monoclinic LiV2(PO4)3 by HSE06 → calculated band gap 2.7 eV
europium titanium fluoride (Eu2TiF8) (C2/m, monoclinic) by HSE06 → calculated band gap 0.2 eV
manganese trifluoride (MnF3) (C2/c, monoclinic) by GW (G₀W₀@HSE06) → calculated band gap 4.1 eV
TlSeO4 (R-3, rhombohedral) by HSE06 → calculated band gap 3.1 eV
Mn2AtBr3 (P-3m1, trigonal) by HSE06 → calculated band gap 3.3 eV
stibioclaudetite (SbAsO3) (P21/c, monoclinic) by HSE06 → calculated band gap 4.5 eV
C18H14N2O4Zn (C2/c) by r²SCAN+rVV10 → calculated band gap 3.5 eV
barium tungstate (BaWO4) (P21/c, monoclinic) by r²SCAN → calculated band gap 4.1 eV
silver gold fluoride (AgAu2F8) (P21/c, monoclinic) by HSE06 → calculated band gap 2.2 eV
C7H8O3S (P212121, orthorhombic) by HSE06 → calculated band gap 4.5 eV
Ba5Sb2O2 (P4/mmm) by HSE06 → calculated band gap 0.9 eV
HgCrAsO6 (P312) by HSE06 → calculated band gap 1.1 eV
tungsten(VI) oxytetrabromide (WOBr4) (I4/m, tetragonal) by HSE06 → calculated band gap 1.7 eV
MgMnAu2O6 (C2/c) by HSE06 → calculated band gap 2.4 eV
intermetallic CsIn3 (I-4m2, tetragonal) by GW (G₀W₀@HSE06) → calculated band gap 0.3 eV
cesium yttrium scandium selenide (Cs2YScSe4) (P-3m1, trigonal) by HSE06 → calculated band gap 2.4 eV